DFT results

r²SCAN gives tetragonal Ba$_5$Mg$_4$Ga (space group P4/mmm) an interband ε2 (0.5 eV) of 62, an interband ε2 (0.75 eV) of 39, an interband ε2 (1 eV) of 21, an interband ε2 (1.25 eV) of 12, an interband ε2 (1.5 eV) of 11 and an interband ε2 (2 eV) of 13.
r²SCAN gives monoclinic Y$_3$Pt$_4$Ga$_7$ (space group C2/m) an interband ε2 (0.5 eV) of 82, an interband ε2 (0.75 eV) of 60, an interband ε2 (1 eV) of 46, an interband ε2 (1.25 eV) of 38, an interband ε2 (1.5 eV) of 30 and an interband ε2 (2 eV) of 19.
r²SCAN gives orthorhombic Nb$_4$W$_3$Mo (space group Pmmm) an interband ε2 (3 eV) of 21 and an interband ε2 (5 eV) of 22.
r²SCAN gives Nb5Ge2Sb (space group I4/mcm) an interband ε2 (3 eV) of 13 and an interband ε2 (5 eV) of 12.
r²SCAN gives TaFe (space group Pm-3m) an interband ε2 (3 eV) of 20 and an interband ε2 (5 eV) of 14.
r2SCAN+rVV10 predicts that trigonal Cs$_3$Ag$_2$SrBr$_9$ (space group P-3m1) has an interband ε2 (3 eV) of 0.05 and an interband ε2 (5 eV) of 0.54.
r²SCAN predicts that Na3B20 (space group Cmmm) has an interband ε2 (0.5 eV) of 2.1, an interband ε2 (0.75 eV) of 9.5, an interband ε2 (1 eV) of 4.5, an interband ε2 (1.25 eV) of 1.7, an interband ε2 (1.5 eV) of 0.95 and an interband ε2 (2 eV) of 0.46.
r²SCAN gives tetragonal YNi$_2$Zn$_4$ (space group P4$_2$/mnm) an interband ε2 (3 eV) of 14 and an interband ε2 (5 eV) of 6.0.